Computed values

According to HSE06, Na₂InGaTe₄ (I-4) has a computed energy band gap of 2.2 eV. At the r2SCAN level, Pd₈InSe₂ (Cm) shows a computed energy band gap of 0.0 eV. According to HSE06, NaLaZr2O6 (Imm2) has a computed energy band gap of 5.3 eV. At the HSE06 level, LiCeIn₂Cl₆ (C2/m) shows a computed energy band gap of 3.9 eV. According to r2SCAN, Sr₃RhCmO₆ (R-3c) has a computed energy band gap of 2.3 eV. At the HSE06 level, Sr₂TiTaO₆ (P4/mmm) shows a computed energy band gap of 0.0 eV. According to HSE06, La₂YZnS₅ (Cmc2₁) has a computed energy band gap of 0.0 eV. According to HSE06, Cs₃Ce₃ThSe₈ (R-3m) has a computed energy band gap of 2.9 eV. According to HSE06, Rb₂BeGeCl₆ (R3m) has a computed energy band gap of 4.5 eV. At the HSE06 level, NaCaScF₆ (P4₂nm) shows a computed energy band gap of 9.2 eV. At the r2SCAN level, BaLaZnRuO₆ (P1) shows a computed energy band gap of 1.4 eV. According to r2SCAN+rVV10, Ba₂CeUAs₄ (P2/m) has a computed energy band gap of 0.0 eV. At the r2SCAN level, Hf₂Mn₃Al (R-3m) shows a computed energy band gap of 0.0 eV. According to HSE06, K4BiIn3O8 (R-3m) has a computed energy band gap of 2.6 eV. At the r2SCAN level, Na₄Pu₃AsS₈ (R-3m) shows a computed energy band gap of 0.8 eV. According to HSE06, RbFeSbF6 (P1) has a computed energy band gap of 4.1 eV.